First-principles data

Formula	Symmetry	System	Functional	Remark	Result
BaNi2Al9	No. 191	substitutional Fe on the Al site (2-fold site), on 1 of 18 sublattice sites	DFT (LDA)	doubtful: it includes the strain energy of another functional's geometry	substitution energy 0.8 eV
Ti2TaW2Mo4(001) slab	No. 12	film 20.1 angstroms in thickness	DFT-PBEsol	-	surface energy 2.8 J/m2
Sc3NiAu2	No. 123	substitutional Cd on the Au site, on 1 of 8 sublattice sites	hybrid DFT (HSE06)	doubtful	substitution energy 1.1 eV
TiMoGe4(110) slab	No. 22	film 8.5 angstroms in thickness	DFT-PBEsol	-	density of states within about 0.2 eV of the Fermi level 0.584 states/eV per atom
MnPt2O6	No. 162	-	PBEsol+SOC	-	computed band gap 1.0 eV
Au3Cu2	-	(001)-oriented film, t_film ≈ 13 Å, surface ∥ parent {111}_tet	DFT-PBEsol	doubtful	density of states within about 0.2 eV of the Fermi level 0.316 states/eV per atom
CuNiP	F-43m	Au substituting for Ni, 1 in 8	DFT (r2SCAN)	-	lattice constant a 5.379 Å; mean distance from the doped site to its 4 nearest neighbours 2.454 Å; change in volume per atom 3.484 %
anti-rutile Ti2N(110) slab	-	film 3.5 angstroms in thickness	BEEF-vdW	-	density of states within about 0.2 eV of the Fermi level 0.884 states/eV per atom